Computed values

compound, system, theory, remark, trap depth E_c − E_t (0/-2) [eV], trap level E_t − E_v (0/-2) [eV]
low-density a-InGaZnO4 (5.53 g/cm³) with interstitial O, "local structure when q = 0: peroxide unit, one O bound to Ga/Zn at 1.91/2.02 Å, the other to Zn/In at 1.90/2.20 Å", DD-PBE0, "a learned potential made the glass; not checked against measurements, and a related check on crystals missed; one site in one model", 1.66, 2.06